{"formula": "Ge vacancy near the GeO2/Ge(001) interface", "case": "a-GeO2 side, 0.1 Å from interface 2, local coordination 1 Ge + 3 O", "xc": "HSE", "remark": "one site in one model; the carrier is trapped on other atoms nearby; this method missed its lab check", "isotropic Ge-73 hyperfine coupling of the atom with the most spin (charge state +1) [MHz]": -201.2}
{"formula": "SiO2 on biaxially strained Si0.5Ge0.5(001) (in-plane lattice constant of Si)", "case": "Si dangling bond (backed by two Si and one Ge, a centre of the Pb family) with N in place of the Si near the interface, located in Si0.5Ge0.5, interface 1 at a distance of 0.9 Å", "xc": "HSE", "remark": "one site in one model; this method missed its lab check", "isotropic Ge-73 hyperfine coupling of the atom with the most spin (charge state -1) [MHz]": -282.7}
{"formula": "a Ge vacancy near the interface of HfO2 on Ge(001)", "case": "3.2 Å into the Ge from interface 1, the upper (001) face of Ge against HfO2, at a site bonded to 4 Ge", "xc": "HSE", "remark": "one site in one model; this method missed its lab check", "isotropic Ge-73 hyperfine coupling of the atom with the most spin (charge state +3) [MHz]": -56.2}